Calculated properties

Al1 Cu3 [Pmmn], free-standing (100) slab, 0.42 nm thick,, with the a axis shorter than b, 2 atomic layers
functional: r²SCAN
remark: not checked against measurements
energy ΔE above the bulk crystalline phase (T = 0 K): 0.521 eV/atom
surface excess energy based on nominal area at 0 K: 1.45 J/m²

tantalum(III) nitride [Fm-3m], free-standing (110) slab, 0.47 nm thick,, 3 atomic layers
functional: PBEsol on rescaled r2SCAN geometries
remark: not checked against measurements
energy ΔE above the bulk crystalline phase (T = 0 K): 0.661 eV/atom
surface excess energy based on nominal area at 0 K: 2.35 J/m²